When an O atom (neighbours In at 2.09 Å (which has 6 O), In at 2.12 Å (5 O), In at 2.23 Å (5 O), In at 2.53 Å (5 O); 2.55 Å from the defect) at interstitial H (charge -1; as H on metal; nearest metals In at 1.8 Å, In at 2.0 Å, Ga at 3.2 Å, Zn at 3.3 Å and Ga at 3.5 Å) in amorphous mixed oxide of indium, gallium and zinc in the atomic proportions 3:1:1 is calculated with DFT (r2SCAN) (remark: such values missed their lab check; a learned potential made the glass; usually not the lowest form at this charge), the quadrupole coupling C_Q of ¹⁷O is 2.36 MHz and the field-gradient asymmetry η is 0.39.